DFT results

Calculations on Cd$_{3}$Hg$_{3}$Zn$_{2}$Se$_{8}$ (Cmm2) (+0.8% (001) biaxial strain) with Stillinger-Weber (force field) yield a volume per atom of 26.8 A^3/atom. With PBEsol, we obtain for Si5Ge3Sn2 (R3m) (at 2 GPa) a length of lattice vector a of 3.948 Å, a c-axis lattice parameter of 50.07 Å, a density of 4.392 g/cc, a mean nearest-neighbour (NN) spacing of 2.415 Å, a d$_{min}$(Ge–first shell) of 2.376 Å and a longest Ge bond length in the first coordination shell of 2.609 Å. Calculations on Hf$_{3}$Zr$_{3}$Si$_{2}$O$_{16}$ (C2) with PBE yield a ⟨d$_{NN}$⟩ (Si site, 4-fold coordination) of 1.685 Å. With PBEsol, we obtain for Co$_{3}$Ni$_{3}$Cu$_{2}$ (Pmm2) (+2% equibiaxial strain in (100), other strain components zero) a total magnetic moment per atom of 0.83 μB per atom.